Computed values

Ge2Bi2S5 (space group Cm) by DFT-r2SCAN → formation energy from the elements -0.28 eV/atom
Pb4TeSSe2 (space group I4/mmm) by PET-OMat-S (machine-learned potential) → formation energy from the elements -0.50 eV/atom
InGaBP3 (space group P3m1) by DFT-r2SCAN (remark: doubtful: it includes the strain energy of another functional's geometry) → formation energy from the elements -0.11 eV/atom
alpha-cristobalite-like CO2 (space group P41212) by DFT-PBE → formation energy from the elements -0.83 eV/atom
Si2CN4 (space group Aea2) by PET-OMat-S (machine-learned potential) → formation energy from the elements -0.74 eV/atom
Cd3SSe2 (space group Cmc21) by DFT-PBE → formation energy from the elements -0.62 eV/atom
chalcopyrite ZnSiP2 (space group I-42d) by DFT-PBE → formation energy from the elements -0.33 eV/atom [experiment: formation enthalpy -123.9 kJ/mol]
delta-TaNi3 by PET-OMat-S (machine-learned potential) → formation energy from the elements -0.36 eV/atom